DFT results

crystal & space group & case & functional & remark & result & measured \\
\hline
Sc4IrCo2 & R-3m & - & PET-OMat-S (machine-learned potential) & - & G_VRH 36.95 GPa; aggregate Young's modulus Y (VRH) 98.63 GPa; elastic constant C11 151.9 GPa; elastic constant C12 75.46 GPa; elastic constant C13 78.90 GPa; elastic constant C33 127.3 GPa & - \\
AuCuAg2 & P4/mmm & - & PBEsol & doubtful: the cell and its end members may not have kept one structure & mixing enthalpy with respect to Pm-3m AuCu3 and Pm-3m AuAg3 55.39 meV atom⁻¹ & - \\
Sr2IrPt3Ga4 & P-4m2 & neutral gallium-on-platinum antisite defect (Ga_Pt) (4-fold site), 30-atom cell & PBEsol & doubtful: it relaxed to a cell whose proportions differ from the given one's by over 8% & DOS within ~0.4 eV of EF 0.475 states/eV per atom & - \\
WMo3P6As2 & Cm & - & PET-OMAD-S (machine-learned potential) & - & G_VRH 105.5 GPa; aggregate Young's modulus Y (VRH) 262.7 GPa; VRH Poisson's ratio 0.245; polycrystalline longitudinal sound velocity 6.469 km s⁻¹; polycrystalline transverse sound velocity 3.757 km s⁻¹; Debye characteristic temperature from elastic data 503.8 K & - \\
Cu3NiV4O14 & P1 & - & r2SCAN & - & Debye characteristic temperature from elastic data 404.1 K & - \\
ordered Sr0.25Ca0.75SnO3 & Pm & neutral vacancy on the oxygen sublattice (V_O) (site 8 of 8), 40-atom cell & LDA & - & calculated max. energy gap near EF 1.286 eV; calculated energy gap between occupied and unoccupied states 1.286 eV & - \\
Ga3Al10Zn2P6As9 & Cm & far pair & PBEsol & - & calculated max. energy gap near EF 1.244 eV; calculated energy gap between occupied and unoccupied states 0.000 eV & - \\
ordered Ta0.2Nb1.8C & P3m1 & - & PBEsol & - & DOS within ~0.4 eV of EF 0.488 states/eV per atom & - \\
K3InBr4 & I4/mmm & (100) surface, 6.5 Å film & r2SCAN+D3(BJ)-ATM & - & E_vac − E_CBM 1.24 eV & - \\
Hf3Zr2CN4 & R3m & neutral vacancy on the hafnium sublattice (V_Hf) (site 3 of 3), 30-atom cell & SOGGA & - & DOS within ~0.4 eV of EF 0.220 states/eV per atom & - \\
ordered Mg0.25Zn0.75Pd & P4/mmm & neutral palladium-on-zinc antisite defect (Pd_Zn) (site 2 of 3), 32-atom cell & vdW-DF2 & - & DOS within ~0.4 eV of EF 0.227 states/eV per atom & - \\
Zn2HfSnO6 & P21/c & - & MACE-MPA-0 (machine-learned potential) & - & Debye characteristic temperature from elastic data 488.0 K & - \\
Ga2Al6N7P & P3m1 & magnesium at the aluminum position (Mg_Al) (site 6 of 6), 1 in 18 & PET-OMAD-S (machine-learned potential) & - & ΔE_sub 1.07 eV & - \\
YCoRuGe2 & I-4m2 & - & PBEsol+SOC & - & DOS within ~0.2 eV of EF 0.440 states/eV per atom & - \\
MnCuGa & - & slab cut parallel to the (11-20) plane, about 8 Å thick, with Ag for the outermost Cu & PBEsol & - & magnetic moment 1.03 μ_B/atom & - \\
Nb5Mo & Cmmm & (010) surface, 6.8 Å film & LDA & - & DOS within ~0.2 eV of EF 1.179 states/eV per atom & - \\
Ba2CaF6 & Immm & (010) surface, 8.9 Å film & HSE06 & - & ionisation energy 8.01 eV & - \\
MgScZr2C & P4/mmm & indium at the magnesium position (In_Mg), 1 in 8 & HSE06 & - & DOS within ~0.4 eV of EF 0.388 states/eV per atom & - \\
Pb3TeO4I2 & Amm2 & - & HSE06 & - & electron band mass 0.40 m0 & - \\
TiS3 & P21/m & platinum at the titanium position (Pt_Ti), 1 in 8 & HSE06 & - & calculated max. energy gap near EF 1.263 eV; calculated energy gap between occupied and unoccupied states 1.263 eV & undoped TiS3 (P21/m): band gap = 1.3 eV \\
LaNi6Si4 & P-6m2 & - & HSE06 & - & DOS within ~0.4 eV of EF 0.427 states/eV per atom & - \\
NbMoCo4 & P-3m1 & (10-10) surface, 8.1 Å film & HSEsol & - & calculated band gap 0.00 eV & - \\
Ga5As2Sb3 & I-4m2 & (100) surface, 6.3 Å film & r2SCAN+rVV10 & - & E_vac − E_CBM 4.69 eV & - \\
GaAl2N2P & P1 & Sc substituting for Al (site 3 of 4), 1 in 8 & PBE0 & - & calculated max. energy gap near EF 1.806 eV; calculated energy gap between occupied and unoccupied states 1.806 eV & - \\
GeAs2Te4 & R-3m & two-dimensional crystal, 1 layer & r2SCAN & - & ionisation energy 4.81 eV & - \\
PtSn2Nb2S10 & Cm & two-dimensional crystal, 1 layer & PET-MAD-S 1.6+D3(BJ) (machine-learned potential) & - & ΔEf -0.71 eV atom⁻¹ & - \\
V4SiSe8 & F-43m & (001) surface, 5.0 Å film & PBEsol & - & γ_surf 0.35 J m⁻² & - \\
Cs2TlSb & P21/m & (010) surface, 7.1 Å film & rSCAN & - & ionisation energy 2.36 eV & - \\
VCr2 & Fd-3m & - & PBEsol & - & average volume per atom 12.1 Å³ per atom & - \\
Rb4AuI2Cl & P2/m & fluorine at the chlorine position (F_Cl), 1 in 4 & r2SCAN+D3(BJ)-ATM & - & ΔE_sub -0.68 eV & - \\
BaMgBiH & P4/nmm & - & MACE-MPA-0 (machine-learned potential) & - & compression modulus 28 GPa & - \\
HfZr2SSe3Te2 & Cm & - & rev-vdW-DF2 & - & average volume per atom 26.4 Å³ per atom & - \\